DFT results

Cu (fcc) sigma-3 (111)[1-10] symmetric tilt grain boundary containing La, solute concentration at the boundary of 1 atom/0.66 nm² / r²SCAN (remark: this method missed its lab check) / min E_seg vs. substitutional solute in bulk Cu (E_seg < 0: segregation favored) 0.16 eV